With HSE, we obtain for F_O-V_O in zircon-type ZrSiO4 (charge -2, spin 1/2, about Cs symmetry, nucleus: F with 2 Zr at 2.08 to 2.26 Å, part of the defect, 4.32 Å from the atom with the most spin) (remark: in a test radical the isotropic part was over 25% off the all-electron value) an isotropic ¹⁹F hyperfine coupling constant of -38.3 MHz and an anisotropic ¹⁹F hyperfine constant b (A∥ = a + 2b) of -3.87 MHz.